DFT results

Within HSE06, a vacancy on the Ga sublattice complexed with a Mg-for-Ga substitution in GaN (net spin moment: 0 μB for charge 0, 1 μB for charge -1, metastable defect configuration for charge -1) is found to have a mass-weighted displacement ΔQ between the charge states (0/-1) of 2.26 amu^½ Å and a largest displacement of an atom between the charge states (0/-1) of 0.17 Å.

Ni at a substitutional site in Ge (zero net charge) was studied in r2SCAN (remark: rough, as its electronic state depends on the k-points), where its displacement of Ni from the lattice site equals 0.09 Å.

the decomposition of surface-bound CCCHCHO to surface-bound CHCHCC and oxygen adatom on Ir(100) was studied in RPBE//rev-vdW-DF2 (remark: not checked against measurements), where its reaction energy (each species adsorbed separately) equals -0.21 eV.

the reaction TaCp2(NH)* + H* → TaCp(NH)* + CpH* on N-terminated ε-TaN(10-11) was studied in RPBE//rev-vdW-DF2 (remark: the barrier may be far too high, as the path may not begin at the reactant's lowest pose; the path's real top is probably higher; only an estimate, as no saddle converged), where its activation barrier from the separately adsorbed reactants equals 1.51 eV.

Within harmonic transition-state theory on RPBE//rev-vdW-DF2, the reaction Co(CO)₃(NO)* → Co(CO)₂(NO)* + CO* on Si-terminated CoSi₂(111) precovered with 5.4 CH₃ per nm² (slab area 1.12 × 10⁻¹⁴ cm² per cell) (remark: the surface itself rearranges; any barrier to entering the layer is left out; may be too fast, as any rise to the separated fragments isn't counted) is found to have a log10 of the reaction probability per collision from the gas (300 °C, if the layer doesn't block it) of -20.4.

A vanadium-for-Si substitution complexed with a B-for-C substitution in 4H-CSi (most stable configuration of each charge state) was studied in r2SCAN (remark: the pair may not be bound; not checked against measurements), where its relaxation volume (charge -2, Fermi level at the valence band top) equals 10.6 Å³, its relaxation volume (charge -2, Fermi level at the conduction band bottom) equals 9.9 Å³, its slope of the formation energy with tensile biaxial strain in the (001) plane (charge -2, Fermi level at the valence band top) equals -299 meV/% and its slope of the formation energy with tensile strain under uniaxial stress along [100] (charge -2, Fermi level at the valence band top) equals -120 meV/%.

Within r2SCAN ΔSCF, an O atom (neighbours Ga at 1.83 Å (which has 4 O), Ga at 1.85 Å (4 O), In at 2.09 Å (6 O); 3.5 Å from the defect) at an O vacancy (charge +2; the missing O was bonded to 1 In and 2 Ga; nearest metals In at 2.4 Å, Ga at 2.5 Å, Ga at 2.6 Å, Ga at 2.8 Å and Ga at 3.2 Å) in amorphous indium gallium oxide with an atomic In:Ga ratio of 1:2 (remark: not checked against measurements; a learned potential made the glass; includes a lasting rearrangement of the glass; without the cell's charged background, about 0.2 eV higher per unit of positive charge) is found to have a core-level O 1s binding-energy shift (relative to its element's mean in the defect-free film) of 0.06 eV.

Within r2SCAN+rVV10, the reaction Si-N + CH3OH → Si-OCH3 + H-N of one molecule with one Si-N bond in amorphous Si₄₀O₄₀N₁₈C₁₀H₁₄ cell representing SiOCN with 11 at.% H (at one 1.74 Å bond picked for a low transition state, with the attacked Si bonded to 1 O and 3 N, and the leaving N to 3 Si at angles of 110° and 115° to the bond, with the molecule beside it, before it reacts) (remark: the glass is a bond-switching model) is found to have a Bader charge of the attacked Si of 3.14 e, a Bader charge of the leaving N of -2.31 e, a Bader charge of the molecule's O of -1.17 e and a Bader charge of the transferred H of 0.61 e.

A Ba-for-Ge substitution in ordered GeSe₀.₇₅S₀.₂₅ (space group #2) (ordered alloy, Wyckoff 2i, site coordination 1 S + 2 Se, d_avg = 2.53 Å) was studied in DD-RSH-CAM, where its only stable charge equals 0.00 e.

Within RPBE on r2SCAN geometries, In diffusion via vacancies in Si₂Ti (space group #63) (substituting for Si, with an Si vacancy partner, cell setting a < c < b) (remark: the same calculation in r2SCAN missed its lab check) is found to have an activation energy of diffusion at a fixed vacancy concentration of 0.57 eV.

Within r2SCAN, CdSe (space group #186) (wurtzite-type, sheared along [11̄00] on (0001) with the remaining stresses relaxed to zero) is found to have a distance between the Cd-Se neighbours that the load stretches most (at 17.5% shear strain) of 2.688 Å, a distance between the Cd-Se neighbours that the load stretches most (at 21% shear strain) of 2.704 Å, a distance between the Cd-Se neighbours that the load stretches most (at 24.5% shear strain) of 2.726 Å, a distance between the Cd-Se neighbours that the load stretches most (at 28% shear strain) of 2.756 Å, a distance between the Cd-Se neighbours that the load stretches most (at 31.5% shear strain) of 2.801 Å and a distance between the Cd-Se neighbours that the load stretches most (at 35% shear strain) of 2.897 Å.

the transfer of one hydrogen atom from CH₃CH₂OH* to the surface, leaving CH₃CHOH*, on Rh(111) initially covered with 1.9 EtCp groups/nm² (slab area 1.57 × 10⁻¹⁴ cm² per cell) was studied in harmonic transition-state theory on r2SCAN+rVV10//rev-vdW-DF2 (remark: the same calculation in rev-vdW-DF2 missed its lab check on clean surfaces' barriers; the slab's lower magnetic state isn't used), where its log10 of the forward rate constant in s⁻¹ (200 °C) equals 7.0, its log10 of the forward rate constant in s⁻¹ (300 °C) equals 7.9, its log10 of the forward rate constant in s⁻¹ (400 °C) equals 8.6 and its log10 of the backward rate constant in s⁻¹ (300 °C, per site at unit coverages) equals 6.5.

An ordered monolayer of the phosphonic acid C11H25O4P (R-PO(OH)2 → RPO3H* + ½ H2, R = 11-hydroxyundecyl) on bare Al(111) was studied in rev-vdW-DF2 (remark: not checked against measurements; a thicker slab binds a little more weakly; a small difference, which magnifies errors), where its reaction energy per added molecule (on going from 3.63 to 4.15 per nm², negative if favourable) equals -3.5 eV and its reaction energy per added molecule (on going from 4.15 to 4.84 per nm², negative if favourable) equals -2.7 eV.

Within r2SCAN+rVV10//rev-vdW-DF2, the reaction CH3CCHC(CH3)O* → CH3CCHCCH3* + O* on Al-terminated NiAl(100) (remark: not checked against measurements) is found to have a reaction energy (each species adsorbed separately) of -1.32 eV.

The reaction O-H* + TiCl4 → O-TiCl3* + HCl (first ligand exchange) on hydroxylated α-Al₂O₃(11̄02) surface bearing 4.1 terminal OH and 4.1 bridging OH per nm² (simulation box cross-sectional area: 1.22 nm2) was studied in r2SCAN+rVV10 (remark: not checked against measurements; other bonds change too), where its reaction energy (from the separated reactants to the separated products) equals -1.73 eV.

Within r2SCAN with half a core hole, an O atom (neighbours Ga at 1.79 Å (which has 4 O), Zn at 2.01 Å (5 O), In at 2.06 Å (6 O)) in a-InGaZnO₄ (cooling rate 270 K/ps) (undefected host, quenched structure no. 8, broadening width 1 eV, energies corrected to reproduce the experimental peak in ZnO) (remark: not checked against measurements; a learned potential made the glass) is found to have a peak cross-section of the O K-edge absorption (1st of 4 peaks) of 0.99 Mb, a peak cross-section of the O K-edge absorption (2nd of 4 peaks) of 0.93 Mb, a peak cross-section of the O K-edge absorption (3rd of 4 peaks) of 0.74 Mb and a peak cross-section of the O K-edge absorption (4th of 4 peaks) of 0.70 Mb.